Computed values

Compound	Symmetry	Case	Theory	Remark	Combined contribution of all hafnium atoms to the net spin magnetisation [electrons]	Combined contribution of all nitrogen atoms to the net spin magnetisation [electrons]	Combined contribution of all oxygen atoms to the net spin magnetisation [electrons]	Combined contribution of all yttrium atoms to the net spin magnetisation [electrons]
monoclinic HfO2	P2_1/c, No. 14	N at the O position paired with Y at the Hf position, charge -1, spin 1/2, on the O site with 4 Hf at a mean 2.20 Å, about C1 symmetry	HSE06	this charge is never the stable one	-0.01	0.82	0.16	0.03